Simulation summary

At the r2SCAN level, As incorporated on the Te sublattice (As_Te) (next to 3 Hf) in a sheet of ordered Hf₀.₇₅Ti₀.₂₅Te₂ (1 in every 24 substituted) shows a work function of 5.18 eV.

At the LDA level, the (100) surface of WTiSi2 in Pmn21 (6.0 Å film) (remark: doubtful: it includes the strain energy of another functional's geometry) shows a surface energy of 2.23 J/m2.

According to EAM (force field), Fe2CoPt7Ni4 in P4mm has a bulk modulus of 217 GPa.

At the r2SCAN level, a (112̄0)-oriented TiBaH₄ surface in R3̄m (film thickness 5.2 Å) shows a density of states within about 0.2 eV of the Fermi level of 0.432 states/eV per atom.